We ran TASK on Ta₃B₂ (P4/mbm, tetragonal) and found that its D(E) averaged from about 0.4 eV below to about 0.4 eV above EF is 0.243 states/eV per atom. When a neutral As-on-In antisite defect (next to 2 As and 2 P) in Ga₃In₅P₃As₅ (Pmm2, orthorhombic) (periodic cell with 32 atoms) is calculated with HSE06, the computed widest DOS gap near the Fermi level EF is 0.319 eV and the computed energy separation between the highest filled and lowest empty states is 0.319 eV. When InSc₂Cu₃O₆ (C2/m, monoclinic) is calculated with r²SCAN, the polycrystalline shear modulus in the Voigt-Reuss-Hill approximation is 43.62 GPa, the polycrystalline Young's modulus (Hill) is 118.9 GPa, the energy relative to the composition-weighted average of CuInO₂ and CuScO₂ in their R-3m forms is 19.68 meV atom⁻¹, the νH is 0.363, the vL (polycrystal) is 6.251 km/s and the transverse wave speed cT in a polycrystalline solid is 2.895 km/s. We ran r²SCAN on Mo₂Ta₃(110) surface (I4/mmm, tetragonal) (t_film = 6.8 Å) and found that its surface energy σ is 2.85 J/m^2. When Cu₂GeS₃(100) surface (Cmc2₁, orthorhombic) (t_film = 11.0 Å) is calculated with r2SCAN+rVV10, the conduction band minimum below the vacuum level is 4.09 eV. When a neutral Hf-on-In antisite defect (next to 4 Hf, 2 In and 6 Ti) in In₃Ti₄Hf₂ (C2/m, monoclinic) (27-site supercell, all Δμ = 0 relative to the elemental phases) is calculated with r2SCAN+rVV10 (remark: doubtful: it includes the strain energy of another functional's geometry), the ΔEf is 0.98 eV. We ran r2SCAN+D3(BJ)-ATM on GaZnAg(11-20) surface (P3m1, trigonal) (t_film = 8.8 Å) and found that its surface energy σ is 0.92 J/m^2. We ran BEEF-vdW on a Pt atom occupying a Pd lattice site (5-fold site) in Sn₄ZnPd₃La₂ (C222, orthorhombic) (substitution level 1/9) and found that its D(E) averaged from about 0.4 eV below to about 0.4 eV above EF is 0.479 states/eV per atom. When neutral interstitial H in ZrSi₂C₃ (Pmm2, orthorhombic) (24-site supercell, all Δμ = 0 relative to the elemental phases) is calculated with OFR2 (remark: doubtful: it includes the strain energy of another functional's geometry), the ΔEf is 0.60 eV. We ran r²SCAN on Ga₃MgCa (I-4m2, tetragonal) and found that its volume is 20.6 Å³/atom. We ran r²SCAN on a neutral Cs vacancy in MnSrCs₂Br₆ (P-3m1, trigonal) (30-site supercell, all Δμ = 0 relative to the elemental phases) and found that its ΔEf is 4.53 eV. When a neutral Cu vacancy (9-fold site) in Sr3MgCu3 (P21/m) (28-atom cell, from the pure elements) is calculated with PBEsol, the ΔEf is 0.16 eV. We ran PBEsol on a W atom occupying a Nb lattice site in A15 InNb₃ (substitution level 1/24) and found that its substitution energy is 0.55 eV. We ran r²SCAN on SrBa₃Se₃Te (Pmmm, orthorhombic) and found that its enthalpy of formation is -2.28 eV per atom. We ran MS0 on a sheet of HfTaS2Se2 (C2/m) (1 layer) (remark: doubtful: it includes the strain energy of another functional's geometry) and found that its enthalpy of formation is -1.13 eV per atom. When a Zn atom occupying an Al lattice site (site 5 of 5) in Al₅GaIn₂As₈ (Pm, monoclinic) (substitution level 1/10) is calculated with HSE06 (remark: doubtful: it includes the strain energy of another functional's geometry), the substitution energy is 1.47 eV. We ran HSE06 on Ca2PdAu (Cmmm) and found that its bulk modulus is 51 GPa. When the (010) surface of Y6In5Ga (Cmmm) (15.6 Å film) is calculated with PBEsol, the D(E) averaged from about 0.2 eV below to about 0.2 eV above EF is 0.711 states/eV per atom. When monoclinic Lu₂O₃(100) surface (C2/m, monoclinic) (t_film = 17.9 Å) is calculated with HSE06, the ionization potential (IP) is 6.28 eV. We ran PBEsol+DMFT on AuNiMn₄N₂(11-20) surface (P-6m2, hexagonal) (t_film = 4.2 Å) and found that its largest screened d-shell local moment in the paramagnetic phase is 3.750 μB and its highest instantaneous on-site magnetic moment of the d electrons is 3.892 μB. We ran r2SCAN+rVV10 on ThCr2Si2-type Ru₂BaAs₂(101) surface (t_film = 3.9 Å) and found that its conduction band minimum below the vacuum level is 4.17 eV. We ran PBEsol on RuY₃Ba (P6₃/mmc, hexagonal) and found that its volume is 31.7 Å³/atom. We ran PBEsol on CsC₂N₅ (C2/c, monoclinic) and found that its volume is 17.3 Å³/atom. We ran mBEEF on a neutral Pd vacancy in Pd₂BaGe (P6₃/mmc, hexagonal) (32-site supercell, all Δμ = 0 relative to the elemental phases) (remark: doubtful: it includes the strain energy of another functional's geometry) and found that its ΔEf is 1.05 eV. We ran PET-OMAD-S+D3(BJ) (machine-learned potential) on GaPtZrLi (F-43m, cubic) and found that its bulk modulus is 149 GPa. When substitutional W in 2H-Si (substitution level 1/36) is calculated with PBEsol, the cell length a is 3.839 Å, the unit-cell parameter c is 6.350 Å, the average bond length at the dopant site (4 nearest neighbors) is 2.426 Å and the volume change per atom is 0.784 %. We ran WC on a neutral Ti vacancy (15-fold site) in Ti4Al3 (Cmmm) (28-atom cell, Al-rich) (remark: doubtful: it includes the strain energy of another functional's geometry) and found that its ΔEf is 3.02 eV. We ran DD-RSH-CAM on neutral interstitial He in FeCa₂SbO₆ (P2₁/c, monoclinic) (periodic cell with 40 atoms) (remark: not the ground state) and found that its computed widest DOS gap near the Fermi level EF is 5.528 eV, its computed energy separation between the highest filled and lowest empty states is 5.528 eV, its total spin moment per cell is 20 μB and its maximum site-projected spin moment is 4.396 μB. We ran HLE17 on Ni₂Pd₅(100) surface (I4/mmm, tetragonal) (t_film = 6.7 Å) and found that its vacuum work function is 5.26 eV. When ScNaNbVO7 (P1) is calculated with PBEsol (remark: doubtful), the hole effective mass mh* harmonically averaged over directions is 2.752 m_0. When TaZrHf₂Si₂(110) surface (Fmm2, orthorhombic) (t_film = 8.9 Å) is calculated with HSE06, the D(E) averaged from about 0.2 eV below to about 0.2 eV above EF is 0.657 states/eV per atom. We ran r²SCAN on TiPd4Ni3Ge4 (P-42m) and found that its lowest ω_opt(Γ) (< 0 if imaginary) is 54.17 1/cm.